According to PET-OMAD-S (machine-learned potential), a Zn dopant on an Al site (ZnAl) (next to 2 N) in Al3NP2 in Imm2 (1/27 substitution) has an energy of substitution of 1.41 eV.

At the r2SCAN meta-GGA level, a P dopant on a S site (PS) (next to 3 Pt) in Pt3Sn2S2Se8 in P3m1 (1/6 substitution) (remark: doubtful: it includes the strain energy of another functional's geometry) shows an energy of substitution of 0.39 eV.

At the MS-PBEl level, a C dopant on a Ge site (CGe) (site 7 of 7) in SnSi6Ge7 in Cm (1/21 substitution) (remark: doubtful: it includes the strain energy of another functional's geometry) shows an energy of substitution of 1.46 eV.

According to r2SCAN meta-GGA, an Au dopant on a Ru site (AuRu) (site 1 of 2) in Ru3Hf5 in P4/mmm (1/12 substitution) has an energy of substitution of 0.63 eV.

At the HSE06+D3(BJ) level, Lu substituting for In in β-InSe in P63/mmc (1 in 16) shows an energy of substitution of -1.41 eV.

According to GGA-PBEsol, a Ga dopant on a Sn site (GaSn) in SnGe3O8 in P2/m (1/4 substitution) has an energy of substitution of 0.74 eV.

At the SevenNet-l3i5 (machine-learned potential) level, a Pb dopant on a Ga site (PbGa) in GaMoNbTi in P4mm (1/8 substitution) shows an energy of substitution of 1.49 eV.

According to WC, Se substituting for Te in Pt2AuTe3 in P-3m1 (1 in 18) (remark: doubtful: it includes the strain energy of another functional's geometry) has an energy of substitution of -0.11 eV.

According to r²SCAN+D3(BJ), a Ga dopant on a Sn site (GaSn) (site 3 of 4) in Sn4TaS7Se3 in P3m1 (1/12 substitution) has an energy of substitution of 0.34 eV.

At the r²SCAN+D3(BJ) level, a Ti dopant on a Sn site (TiSn) in SnHfS4 in C2/m (1/6 substitution) shows an energy of substitution of -3.00 eV.

At the BEEF-vdW level, a K dopant on a La site (KLa) in Pt2Ir3La in P6/mmm (1/6 substitution) (remark: doubtful: it includes the strain energy of another functional's geometry) shows an energy of substitution of 4.67 eV.

According to MACE-MPA-0 (machine-learned potential), a Zn dopant on a Si site (ZnSi) (9-fold site) in Ta5Si3 in Fmmm (1/12 substitution) has an energy of substitution of 1.71 eV.

According to r²SCAN+SOC, an Al dopant on a Ge site (AlGe) (9-fold site) in Ca5Ge3 in I4/mcm (1/12 substitution) has an energy of substitution of 1.67 eV.

At the r2SCAN meta-GGA level, a Mn dopant on a Ti site (MnTi) (12-fold site) in Ga2Ti6P in P-62m (1/18 substitution) shows an energy of substitution of 0.99 eV.

At the r2SCAN meta-GGA level, a Ga dopant on a Zn site (GaZn) in ZnSr4Ba in P4/mmm (1/4 substitution) (remark: doubtful) shows an energy of substitution of -0.56 eV.

According to DFT-LDA, Al substituting for Ge (4-fold site) in Y2Co4GaGe3 in C222 (1 in 9) (remark: doubtful: it includes the strain energy of another functional's geometry) has an energy of substitution of 0.14 eV.

According to PBEsol+D3(BJ), Ge substituting for Si in MgCu2SiS4 in Pmn21 (1 in 4) (remark: doubtful: it includes the strain energy of another functional's geometry) has an energy of substitution of 1.01 eV.

According to GGA-PBEsol, a Li dopant on a Co site (LiCo) in B2 AlCo (1/16 substitution) has an energy of substitution of 1.16 eV.

According to r2SCAN meta-GGA, a Bi dopant on a Ge site (BiGe) in ZnGeAs2 in P-4m2 (1/8 substitution) has an energy of substitution of 1.00 eV.

At the GGA-PBEsol level, a Cd dopant on a Ga site (CdGa) (site 2 of 2) in Ga6ZrMg in P4/mmm (1/24 substitution) shows an energy of substitution of 0.41 eV.

According to GGA-PBEsol, a Ta dopant on a Mn site (TaMn) in Cu3Au-type Pt3Mn (1/8 substitution) (remark: doubtful) has an energy of substitution of -2.04 eV.

At the GGA-PBEsol level, a Nb dopant on a Mo site (NbMo) in MoP in P3m1 (1/18 substitution) shows an energy of substitution of -0.56 eV.

At the AM05 level, Fe substituting for In (site 3 of 4) in In4NP2As in P1 (1 in 16) (remark: doubtful: it includes the strain energy of another functional's geometry) shows an energy of substitution of 1.83 eV.

At the DFT-LDA level, a Mg dopant on a W site (MgW) in scheelite-type WCaO4 (1/8 substitution) (remark: doubtful: it includes the strain energy of another functional's geometry) shows an energy of substitution of 10.04 eV.

At the r2SCAN meta-GGA level, Ag substituting for Pt in Hf5Co2Pt in Fmmm (1 in 4) shows an energy of substitution of 2.35 eV.

At the GGA-PBEsol level, O substituting for N (site 1 of 3) in NaC4N3 in P-1 (1 in 18) shows an energy of substitution of -1.03 eV.

At the GGA-PBEsol level, a Nd dopant on a Ce site (NdCe) (21-fold site) in NiCeB4 in I4/mmm (1/4 substitution) shows an energy of substitution of 0.13 eV.

According to vdW-DF2, La substituting for Ba in BaIrGa6 in P4/mmm (1 in 4) (remark: doubtful: it includes the strain energy of another functional's geometry) has an energy of substitution of 0.20 eV.

At the r²SCAN+SOC level, a Hg dopant on an In site (HgIn) (site 7 of 8) in In8P4As3Sb in Cm (1/16 substitution) (remark: doubtful: it includes the strain energy of another functional's geometry) shows an energy of substitution of 1.16 eV.

At the GGA-PBEsol level, a Ge dopant on a Ga site (GeGa) (site 1 of 3) in Ga4PdRh3La2 in C222 (1/12 substitution) shows an energy of substitution of -0.11 eV.

According to r²SCAN+D3(BJ)-ATM, a Te dopant on a Zn site (Te_Zn) (site 1 of 2) in V2Zn3O8 in Cmce (1/6 substitution) has an energy of substitution of 4.92 eV.

According to GGA-PBEsol, Sn substituting for Hf (6-fold site) in HfGeSiN4 in Cm (1 in 4) has an energy of substitution of 3.80 eV.